First-principles data

ordered Sn0.25Si0.25Ge0.5 in P3m1, neutral germanium on the silicon site (next to 1 Ge and 3 Si), 32-atom supercell, elemental reference states by PET-OMat-S (machine-learned potential) → defect formation enthalpy ΔH_f -0.13 eV
Mg7TiH16 in Fm-3m, neutral native magnesium interstitial, 24-atom supercell, elemental reference states by PET-OMat-S (machine-learned potential) → defect formation enthalpy ΔH_f 3.90 eV
Mg3CdZn3O7 in Cm, neutral missing oxygen atom (site 1 of 7), 28-atom supercell, elemental reference states by r²SCAN+rVV10 → defect formation enthalpy ΔH_f 3.67 eV
HfTa2Nb2C5 in C2/m, neutral hafnium on the tantalum site, 30-atom supercell, elemental reference states by r2SCAN → defect formation enthalpy ΔH_f -0.85 eV
Sc2Se3 (scandium sesquiselenide) in C2/c, neutral native selenium interstitial, 30-atom host supercell, Se-rich regime by r2SCAN → defect formation enthalpy ΔH_f 1.43 eV
YSc2AlN4 in C2/m, neutral yttrium on the aluminum site, 32-atom supercell, elemental reference states by r2SCAN → defect formation enthalpy ΔH_f -1.39 eV
In2GaAl3As6 in P3m1, neutral native arsenic interstitial, 36-atom supercell, elemental reference states by PBEsol → defect formation enthalpy ΔH_f 2.62 eV
Bi3O4Br in P4/mmm, neutral missing bromine atom, 32-atom supercell, elemental reference states by LDA (remark: doubtful: it includes the strain energy of another functional's geometry) → defect formation enthalpy ΔH_f 3.54 eV
Mo2NiAl9 in P1, neutral nitrogen interstitial, 36-atom supercell, elemental reference states by r²SCAN+rVV10 → defect formation enthalpy ΔH_f -0.19 eV
Li2PbSnS2Se2 in C2, neutral S vacancy, 32-atom cell, from the pure elements by PET-OMAD-S (machine-learned potential) → defect formation enthalpy ΔH_f 1.36 eV
Cs3PS3 in R3m, neutral Cs interstitial, 56-atom cell, from the pure elements by r²SCAN+D4 → defect formation enthalpy ΔH_f 2.14 eV
CaPd2In7 in I4/mmm, neutral missing indium atom (10-fold site), 30-atom supercell, elemental reference states by r²SCAN+D3(BJ) → defect formation enthalpy ΔH_f 2.19 eV
NbMo3Al2C2 in P3m1, neutral missing carbon atom (next to 6 Mo), 32-atom supercell, elemental reference states by PBEsol → defect formation enthalpy ΔH_f 0.41 eV
La2Pt4InSi3 in P-4m2, neutral Si vacancy (4-fold site), 30-atom cell, from the pure elements by BEEF-vdW (remark: doubtful: it includes the strain energy of another functional's geometry) → defect formation enthalpy ΔH_f 1.13 eV
Cr2Ta2C3 in P-1, neutral helium interstitial, 35-atom supercell, elemental reference states by r2SCAN → defect formation enthalpy ΔH_f 3.61 eV
ordered Ga0.8Al0.2Sb in I-4, neutral aluminum on the antimony site (next to 4 Ga), 30-atom supercell, elemental reference states by SCAN (remark: doubtful: it includes the strain energy of another functional's geometry) → defect formation enthalpy ΔH_f 1.54 eV
FeNi2 in P-62m, neutral missing iron atom (site 2 of 2), 27-atom host supercell, Fe-rich regime by BEEF-vdW (remark: doubtful: it includes the strain energy of another functional's geometry) → defect formation enthalpy ΔH_f 0.73 eV
NbPt5Pd2 in I4/mmm, neutral Pt vacancy (next to 4 Nb and 8 Pt), 32-atom cell, from the pure elements by optB88-vdW (remark: doubtful: it includes the strain energy of another functional's geometry) → defect formation enthalpy ΔH_f 0.90 eV
LaZrNi8B2 in P6/mmm, neutral lanthanum on the nickel site (6-fold site), 36-atom supercell, elemental reference states by rev-vdW-DF2 (remark: doubtful: it includes the strain energy of another functional's geometry) → defect formation enthalpy ΔH_f 1.62 eV
Nb5B2As in Fmmm, neutral Nb vacancy (3-fold site), 32-atom cell, from the pure elements by r²SCAN-L (remark: doubtful: it includes the strain energy of another functional's geometry) → defect formation enthalpy ΔH_f 3.64 eV
ordered In0.75Ga0.25Se in R3m, neutral missing gallium atom, 32-atom supercell, elemental reference states by HSE06+D3(BJ) (remark: doubtful: it includes the strain energy of another functional's geometry) → defect formation enthalpy ΔH_f 2.86 eV
Cs4BeP2 in R-3m, neutral missing beryllium atom, 28-atom supercell, elemental reference states by PBEsol → defect formation enthalpy ΔH_f 1.21 eV
Ba6Ag5Ga in C2/m, neutral missing silver atom (site 1 of 3), 24-atom supercell, elemental reference states by HSE06 (remark: doubtful: it includes the strain energy of another functional's geometry) → defect formation enthalpy ΔH_f 0.49 eV
InAuCuBi in P3m1, neutral missing indium atom, 36-atom supercell, elemental reference states by PBEsol → defect formation enthalpy ΔH_f 1.47 eV
ZrIn2Ga in P4/mmm, neutral Ga vacancy, 32-atom cell, from the pure elements by r²SCAN+SOC (remark: doubtful: it includes the strain energy of another functional's geometry) → defect formation enthalpy ΔH_f 0.63 eV
Ti2TaRuAl4 in Pmm2, neutral Al vacancy (site 2 of 4), 32-atom cell, from the pure elements by HSE06 (remark: doubtful: it includes the strain energy of another functional's geometry) → defect formation enthalpy ΔH_f 3.10 eV
URuGa in P31m, neutral missing gallium atom, 27-atom supercell, elemental reference states by MACE-MPA-0 (machine-learned potential) → defect formation enthalpy ΔH_f 1.52 eV
CsNaPb2Br6 in R3, neutral Br vacancy (site 2 of 2), 30-atom cell, from the pure elements by MACE-MPA-0 (machine-learned potential) → defect formation enthalpy ΔH_f 1.97 eV
LaPdIn in P31m, neutral missing lanthanum atom, 27-atom supercell, elemental reference states by PET-OMat-S (machine-learned potential) → defect formation enthalpy ΔH_f 2.74 eV
Cu2In3 in P-3m1, neutral missing indium atom (6-fold site), 30-atom host supercell, In-rich regime by PBEsol → defect formation enthalpy ΔH_f 0.62 eV
Sn3GeSi2 in I-4m2, neutral native tin interstitial, 30-atom supercell, elemental reference states by PET-OMat-S (machine-learned potential) → defect formation enthalpy ΔH_f 2.80 eV
Ge7Si9 in Cm, neutral Si vacancy (site 4 of 9), 48-atom cell, Ge-rich by vdW-DF2 (remark: doubtful: it includes the strain energy of another functional's geometry) → defect formation enthalpy ΔH_f 2.80 eV